PBEsol+DMFT run on NiCoLaAs₂ [I4̄m2] finished: largest long-lived d-shell local moment in the paramagnetic state = 0.469 Bohr magnetons, largest instantaneous d-shell magnetic moment = 1.426 Bohr magnetons, m*/m_band = 1.613